According to r2SCAN on HSE06 geometries, the S-vacancy pair (S_C–V_Si) in 4H-SiC (4H polytype, charge -1, spin 1/2, on the hexagonal site of C and the quasi-cubic site of Si, about C1 symmetry, nucleus: S with 3 Si at 2.16 to 2.18 Å, part of the defect, 3.02 Å from the atom with the most spin) has an e²Qq/h of ³³S of 11.8 MHz and a spin density integrated over the atom's Voronoi cell of 0.021 electrons.

According to DD-PBE0 on HSE06 geometries, the B-S pair (B_Ge–S_Ge) in Ge (at the measured lattice, charge 0, spin 1/2, about Cs symmetry, nucleus: S with 1 B at 2.01 Å and 2 Ge at 2.46 Å, part of the defect, 2.96 Å from the atom with the most spin) has an e²Qq/h of ³³S of 19.5 MHz and a spin density integrated over the atom's Voronoi cell of 0.106 electrons.

According to PBEsol on HSE06 geometries, the Li-S pair (Li_Al–S_N) in AlN (charge +1, spin 1, about Cs symmetry, nucleus: S with 3 Al at 2.22 to 2.25 Å and 1 Li at 2.27 Å, part of the defect, 3.03 Å from the atom with the most spin) (remark: the sign means little, as η is near 1) has an e²Qq/h of ³³S of -5.30 MHz.

At the PBEsol on HSE06 geometries level, the B-S pair (B_C–S_C) in C (space group No. 227) (charge 0, spin 1/2, about Cs symmetry, nucleus: S with 3 C at 1.70 to 1.76 Å and 1 B at 1.72 Å, part of the defect and with the most spin) (remark: the sign means little, as η is near 1) shows an e²Qq/h of ³³S of 15.7 MHz.

At the DD-PBE0 on HSE06 geometries level, the Hf-S pair (Hf_Si–S_O) in alpha-quartz SiO2 (space group No. 154) (charge +3, spin 1/2, about C1 symmetry, nucleus: S with 1 O at 1.58 Å and 1 Si at 2.34 Å, part of the defect and with the most spin) (remark: the sign means little, as η is near 1) shows an e²Qq/h of ³³S of 38.4 MHz.

According to DD-PBE0 on HSE06 geometries, the C-S pair (C_B–S_N) in BN (space group No. 216) (charge +1, spin 1/2, about C3v symmetry, nucleus: S with 3 B at 1.77 Å and 1 C at 1.99 Å, part of the defect, 1.99 Å from the atom with the most spin) has an e²Qq/h of ³³S of 6.54 MHz and a spin density integrated over the atom's Voronoi cell of 0.191 electrons.

According to PBEsol on HSE06 geometries, the C-S pair (C_O–S_O) in monoclinic HfO2 (space group No. 14) (charge -1, spin 1/2, on the O site with 4 Hf at a mean 2.20 Å and the O site with 3 Hf at a mean 2.08 Å, about C1 symmetry, nucleus: S with 4 Hf at 2.37 to 3.02 Å, 1 C at 2.39 Å and 1 O at 2.70 Å, part of the defect, 2.39 Å from the atom with the most spin) (remark: this charge is never the stable one; the sign means little, as η is near 1) has an e²Qq/h of ³³S of 12.6 MHz.